{"compound": "SiGe(001) covered by HfPt₃", "method": "r²SCAN", "energy per unit interface area [J/m^2]": 0.84}
{"compound": "I41/amd TiO2(101) on Pmc21 ScAlN2(100) [wurtzite (11-20)]", "method": "r2SCAN+rVV10 with HSE06 band edges", "VBM of the film relative to the substrate [eV]": -2.68, "CBM of the film relative to the substrate [eV]": -3.30}